Mg17Al12 in I-43m, cubic
functional: DFT-r2SCAN
highest phonon energy: 41 meV

AgSbTeO6 in P-31c, trigonal
functional: r²SCAN + SOC
remark: The undoped crystal's own electrons and holes change the coefficient by 10 μV/K or more up to 10¹⁸ per cm³ at 600 K and up to 10²⁰ at 900 K, and the second set's often at heavier doping and lower temperature too. Those values, of which some even have their sign reversed, hang on the gap, and on giving electrons and holes the same relaxation time. r2SCAN usually makes a gap too narrow. HSE06 gives these bands a gap of 1.85 eV
undoped conductivity over relaxation time (600 K): 0.028 ×10¹⁸ per Ω m s
undoped conductivity over relaxation time (900 K): 0.37 ×10¹⁸ per Ω m s

Sr2CoRuO6 in C2/m, monoclinic
functional: DFT-HSE06
electronic permittivity: 6.79
refractive index: 2.61
birefringence: 0.371
reflectance below the gap: 0.198
electronic polarisability: 18.8 Å³ per formula unit

weberite-type Ag2Te2O7
functional: HSE06 + SOC
undoped carriers of each sign (600 K): 4.1e+17 per cm³
undoped carriers of each sign (900 K): 5.8e+18 per cm³

CaZn2 in P6_3/mmc, hexagonal
functional: DFT-r2SCAN
phonon energy below which half of the resistivity at 77 K lies: 13 meV

rock-salt lithium chloride in Fm-3m, cubic
functional: DFT-HSE06
electronic permittivity: 2.83
refractive index: 1.68
birefringence: 0.000
reflectance below the gap: 0.065
electronic polarisability: 3.02 Å³ per formula unit
experimental value: electronic permittivity = 2.75 (optical), refractive index = 1.66 (rocksalt, single crystal)

PtSnS4 in C2/m, at 300 K
functional: r²SCAN+rVV10
median free path (heat carriers): 130 nm
median speed (heat carriers): 3.1 km/s
median lifetime (heat carriers): 34 ps

CaCu2O4 in I4_1/a, tetragonal
functional: r²SCAN + SOC
remark: The undoped crystal's own electrons and holes change the coefficient by 10 μV/K or more up to 10¹⁸ per cm³ at 600 K and up to 10¹⁹ at 900 K, and the second set's often at heavier doping and lower temperature too. Those values, of which some even have their sign reversed, hang on the gap, and on giving electrons and holes the same relaxation time. r2SCAN usually makes a gap too narrow; The holes are so heavy that they may hop rather than move in bands, which the calculation assumes
undoped Seebeck coefficient with scattering by density of states (600 K): -791 μV/K
undoped Seebeck coefficient with scattering by density of states (900 K): -531 μV/K

1H-CaAlSi in P-6m2
functional: DFT-r2SCAN
remark: without LO-TO splitting
highest zone-center phonon frequency: 457 cm⁻¹

MgZnSe2 in Pna21
functional: r²SCAN+rVV10
remark: without LO-TO splitting
highest zone-center phonon frequency: 302 cm⁻¹

CaAl2Ge2O8 in P-3, trigonal, mobile electrons
functional: r²SCAN + SOC
highest power factor over relaxation time (300 K): 2.8 ×10¹⁰ W/(m K² s)
highest power factor over relaxation time (600 K): 7.7 ×10¹⁰ W/(m K² s)
highest power factor over relaxation time (900 K): 14 ×10¹⁰ W/(m K² s)

As2P in C2/m
functional: r²SCAN+rVV10
highest phonon frequency: 394 cm-1
mean phonon frequency: 205 cm-1
Debye temperature of the mean phonon frequency: 392 K
widest phonon gap: 49 cm-1
zero point energy: 38.0 meV/atom
isochoric specific heat at 298 K: 0.374 J/(g K)

Sc2VMoO6 in R3, rhombohedral
functional: r²SCAN+U
mean phonon frequency (Sc): 276 cm-1
mean phonon frequency (V): 292 cm-1
mean phonon frequency (Mo): 227 cm-1
mean phonon frequency (O): 432 cm-1

CaPdIrO6 in P-31c, trigonal
functional: DFT-HSE06
electronic permittivity: 7.33
refractive index: 2.71
birefringence: 0.964
reflectance below the gap: 0.212
electronic polarisability: 18.7 Å³ per formula unit

zinc metatitanate in R-3c, rhombohedral, mobile electrons
functional: HSE06 + SOC
highest power factor over relaxation time (300 K): 41 ×10¹⁰ W/(m K² s)
highest power factor over relaxation time (600 K): 78 ×10¹⁰ W/(m K² s)
highest power factor over relaxation time (900 K): 100 ×10¹⁰ W/(m K² s)

kalsilite (KAlSiO4) in P63, electrons
functional: HSE06 + SOC
Seebeck coefficient at 600 K (doping 1e+18 per cm³): -492 μV/K
Seebeck coefficient at 600 K (doping 1e+19 per cm³): -297 μV/K
Seebeck coefficient at 600 K (doping 1e+20 per cm³): -124 μV/K

Ca4BiNTe in Cmcm, orthorhombic, evaluated at temperature T = 300 K
functional: r²SCAN+rVV10
lattice thermal conductivity (a): 3.9 W/(m K)
lattice thermal conductivity (b): 2.3 W/(m K)
lattice thermal conductivity (c): 3.9 W/(m K)

Tl2SnO3 in Pnma, electrons
functional: HSE06 + SOC
Seebeck coefficient at 300 K (doping 1e+18 per cm³): -376 μV/K
Seebeck coefficient at 300 K (doping 1e+19 per cm³): -206 μV/K
Seebeck coefficient at 300 K (doping 1e+20 per cm³): -148 μV/K
Seebeck coefficient at 300 K (doping 1e+21 per cm³): -37 μV/K

Sr2P2Se6 in P2_1/c, monoclinic, evaluated at temperature T = 300 K
functional: r²SCAN+rVV10
frequency below which heat is carried (50%): 30 cm-1
frequency below which heat is carried (90%): 82 cm-1

Sr6FeIr2O12 in C2/m, monoclinic, evaluated at temperature T = 300 K
functional: r²SCAN+U
remark: metallic, and in good metals electrons carry most of the heat; the lattice part leaves out scattering by electrons, so may be too high
lattice thermal conductivity: 2.8 W/(m K)
isotopically pure lattice thermal conductivity: 2.8 W/(m K)
lattice thermal conductivity in 100 nm grains: 2.2 W/(m K)
lattice thermal diffusivity: 1.1 mm²/s
isochoric heat capacity: 2.51 MJ/(m³ K)
heat capacity weighted anharmonic linewidth percent of frequency: 3.6

delafossite LuAgO2 in R-3m
functional: DFT-r2SCAN
electron Frohlich coupling: 1.28
electron polaron binding: 75 meV
electron polaron mass: 0.68 m_e
hole Frohlich coupling: 1.95
hole polaron binding: 116 meV
hole polaron mass: 1.7 m_e

LiFeSe4O10 in Pnc2, orthorhombic, evaluated at temperature T = 300 K
functional: r²SCAN+U
lattice thermal conductivity (a): 1.5 W/(m K)
lattice thermal conductivity (b): 2.3 W/(m K)
lattice thermal conductivity (c): 1.3 W/(m K)

MgGa2Te2Se2 in P1
functional: r²SCAN+rVV10 and r²SCAN
remark: signs depend on the cell's orientation
piezoelectric stress coefficient (e11): 0.06 C/m²
piezoelectric stress coefficient (e12): 0.00 C/m²
piezoelectric stress coefficient (e13): 0.03 C/m²
piezoelectric stress coefficient (e14): -0.08 C/m²
piezoelectric stress coefficient (e15): 0.01 C/m²
piezoelectric stress coefficient (e16): 0.01 C/m²

Ag2Hf(PO4)2 in P-3, trigonal, hole-type charge carriers
functional: HSE06 + SOC
remark: The holes are so heavy that they may hop rather than move in bands, which the calculation assumes
Seebeck coefficient at 600 K (doping 1e+18 per cm³): 835 μV/K
Seebeck coefficient at 600 K (doping 1e+19 per cm³): 637 μV/K
Seebeck coefficient at 600 K (doping 1e+20 per cm³): 438 μV/K
Seebeck coefficient at 600 K (doping 1e+21 per cm³): 239 μV/K